First-principles data

HSE06 run on α-aluminum(III) oxide (R-3c), Cl–Ca defect pair (Cl(O)–Ca(Al)), charge +1, spin 1/2, about C1 symmetry, nucleus: Cl with 3 Al at 2.13 to 2.24 Å and 1 Ca at 2.51 Å, part of the defect, 6.03 Å from the atom with the most spin finished: ³⁵Cl NQCC = 16.3 MHz, asymmetry parameter η = 0.87, spin-up minus spin-down electron count in the atom's Voronoi cell = 0.002 electrons, site-projected net spin of p character (PAW sphere) = 0.002 electrons
r2SCAN on HSE06 geometries run on monoclinic zirconium(IV) oxide (P21/c), Hf–Cl defect pair (Hf(Zr)–Cl(O)), charge 0, spin 1/2, on the O site with 3 Zr at a mean 2.09 Å, about C1 symmetry, nucleus: Cl with 1 Hf at 2.42 Å, 2 Zr at 2.44 to 2.59 Å and 3 O at 2.65 to 2.70 Å, part of the defect, 2.44 Å from the atom with the most spin (remark: the sign means little, as η is near 1) finished: ³⁵Cl NQCC = 9.68 MHz